Computed values

[vdW-DF-C09] BaAl2SnO6 (space group P4/mmm): theoretical energy band gap = 0.0 eV